Simulation summary

cubic SrTiO3 (shear strain of +2.25% between the [110] and [001] directions) was studied in DFT-PBEsol, where its calculated direct gap E_g,dir equals 2.093 eV. As measured, unstrained SrTiO3 (Pm-3m) has a smallest direct gap of 3.74 eV (photoelectrolysis quantum efficiency).
Within DFT-PBEsol, chalcopyrite CuBSe2 (under uniaxial strain of -1.5% in the [110] direction) is found to have a calculated direct gap E_g,dir of 1.416 eV.
Within r2SCAN+SOC, PbAt2 (P6_3mc) (under uniaxial strain of +1.2% in the [11-20] direction) is found to have a calculated direct gap E_g,dir of 0.646 eV.
Within SCAN+rVV10, Rb4I3BrF4 (Amm2) (ε = +1.5% along [001], all other strain components zero) is found to have a calculated direct gap E_g,dir of 1.932 eV.
ordered HgSe0.5Te0.5 (P3m1) was studied in r2SCAN50, where its calculated direct gap E_g,dir equals 1.587 eV.
alpha-GeTe (R3m) (at 1.5 GPa) was studied in DFT-PBEsol, where its calculated direct gap E_g,dir equals 0.387 eV.
Within rSCAN, NaHf2N3 (P-3m1) is found to have a calculated direct gap E_g,dir of 2.901 eV.
Within DD-RSH-CAM, MgSiO3 ilmenite (shear strain of +4.5% between the [11-20] and [0001] directions) is found to have a calculated direct gap E_g,dir of 10.47 eV. As measured, unstrained MgSiO3 (enstatite, Pbca) has a band gap of 8.8 eV (300 K, normal-incidence specular reflectance).